Computed values

O dangling bond (backed by one Si) with added F near the interface of SiO2 on Si(001) (model 2), depth in a-SiO2 = 3.8 Å, relative to interface 2
functional: HSE06
remark: one site in one model; its depth differs with its charge; the site was built around H, so may be tight; a lower structure may be missing; the passivant doesn't stay bonded at the defect; the defect moves or rebonds away from this site; not checked against measurements
F binding energy (positive if bound) relative to interstitial F 5.4 Å into amorphous SiO2, Fermi level at the VBM of Si: 0.23 eV
F dissociation energy to an interstitial site 5.4 Å into a-SiO2, EF at the silicon midgap (positive if bound): -0.33 eV
energy gained by binding F, relative to interstitial F 5.4 Å into a-SiO2, for EF at the Si conduction-band edge: -0.90 eV

dimolybdenum carbide in Pbcn, Ti in solid solution, chemical-potential range limited by precipitation of the pure elements or by vacancies forming spontaneously, without other compounds as competing phases
functional: PBEsol on r²SCAN geometries
remark: not checked against measurements
activation energy for interstitial diffusion at equilibrium under Mo-rich conditions, referenced to the most stable site: 6.50 eV
activation energy for interstitial diffusion at equilibrium under C-rich conditions, referenced to the most stable site: 6.81 eV

bare monoclinic-phase HfO2 (-111) substrate, I atom (bonded to Hf, and to Hf of the surface; I-Hf 2.93 Å, I-surface Hf 3.18 Å) of intact adsorbed HfI4, adsorption density 0.76 nm⁻²
functional: PBEsol ΔSCF on r²SCAN+rVV10 geometries
remark: its lab check passed, but had no case like this
I 3d5/2 BE (vs. E_vac of the adsorbate-free surface, one-point calibration to experiment): 624.26 eV

a-InGaO (In:Ga = 3:1), O atom (bonded to 3 In and 1 Ga at 1.96 to 2.24 Å), defect-free, melt-quenched sample 8
functional: HSE06 on r²SCAN geometries
remark: such values missed their lab check; a learned potential made the glass
¹⁷O C_Q: -3.15 MHz

GaSb (F-43m) with Sn on 1.56% of the Ga sites (2.7×10²⁰ cm⁻³), periodic array of neutral dopants, at the undoped r2SCAN+rVV10 lattice, no spin-orbit coupling
functional: r2SCAN
remark: the same calculation in HSE06 missed its lab check
optical band gap widening of the undoped host with the same number of electrons in the rigid-band model: 0.456 eV
electron optical mass (pristine host, rigid-band model, same carrier concentration): 0.153 m_0
unscreened plasma energy of the undoped host in the rigid-band approximation at the same electron concentration: 1.58 eV

Si(100)-(2×1), with one F on each dimer atom, etch step Cl(g) → Cl (on its neighbour Si), with none of the surface's bonds parted (the first reaction of Cl• near the Si-Si back bond of (*Si)2SiF2; once the site has reacted with 1 F2), 1.18 nm² cell
functional: RPBE//r²SCAN+rVV10
remark: r2SCAN+rVV10 missed its lab check on barriers; a barrierless path may exist; a lower path may exist; another bond may react more easily; its electronic state is in doubt; semilocal DFT tends to lower or remove radicals' barriers; the etchant has already bound at the start; the path was followed in a higher electronic state; the saddle may be that of another motion; without the halogen atom's spin-orbit coupling
transition state energy with respect to the separated reactants: -0.83 eV

H2 on γ-TiAl(110), Al-terminated, precovered with Cl (11.0 nm⁻²), surface cell area 1.37 nm²
functional: r²SCAN+rVV10//rev-vdW-DF2
remark: the same calculation in rev-vdW-DF2 missed its lab check on clean surfaces; the surface itself rearranges; the layer rearranges into a lower form than its reference; may include a further rebuilding of the surface; the layer is metastable; the slab's lower magnetic state isn't used
adsorption energy E_ads (negative = bound): -0.05 eV
adsorption energy difference from the bare surface (positive if weaker): -0.01 eV

hydroxylated β-Ga2O3(010), with 5.8 terminal OH and 5.8 bridging OH per nm², C atom (in C9H21O3Ti; bonded to H, O and 2 C; C-O 1.44 Å, C-C 1.51 to 1.52 Å; one of 2 alike) of the adsorbed product of the step O-H* + Ti(OiPr)4 → O-Ti(OiPr)3* + iPrOH, coverage 0.73 per nm²
functional: r²SCAN ΔSCF on r²SCAN+rVV10 geometries
remark: its lab check passed, but had no case like this; the product may have lower forms
C 1s BE (vs. E_vac of the adsorbate-free surface, one-point calibration to experiment): 291.20 eV

reaction of SiH3-OH with water, assisted by H3PO4, that cleaves its Si-O bond in aqueous solution, explicit solvation by 3 further H2O, 1 mol dm⁻³ etchant, by an associative mechanism
functional: ωB97M-V/SMD//B3LYP-D4
remark: this method missed its lab check
ΔG‡(25 °C, largest rise from reactants or any earlier minimum): 57.1 kJ mol⁻¹
log10 of the per-bond transition state theory rate in s⁻¹ at 25 °C in 1 M etchant: 2.8
log_10 of the second-order transition-state theory rate constant per bond in M⁻¹ s⁻¹ (25 °C, dilute limit): 2.8

the reaction HCHO* → HCO* + H* on Mo(110) precovered with 3.6 PF3 per nm², 1.12 nm² cell
functional: optB88-vdW//rev-vdW-DF2
remark: the same calculation in rev-vdW-DF2 missed its lab check on clean surfaces' barriers; any barrier to entering the layer is left out
saddle-point energy with respect to the gaseous reactant: -1.99 eV

single H trapped in an O vacancy in amorphous In2O3 (150-atom models)
functional: r2SCAN
remark: a learned potential made the glass; not checked against measurements; in r2SCAN it would probably ionise first at most sites
standard deviation over sites of the lowest single-hop migration barrier for H moving between metal atoms, charge state +1: 0.51 eV

bare TiN (100) substrate, C atom (in C9H24N3Zr; bonded to 2 H, N and C; C-N 1.47 Å, C-C 1.52 Å) of the adsorbed product of the step Zr(NEtMe)4 → Zr(NEtMe)3* + NEtMe*, adsorption density 0.86 nm⁻²
functional: PBEsol ΔSCF on r²SCAN+rVV10 geometries
remark: its lab check passed, but had no case like this; the product may have lower forms; the hole is probably overscreened in this small cell
C 1s BE (vs. EF, one-point calibration to experiment): 286.69 eV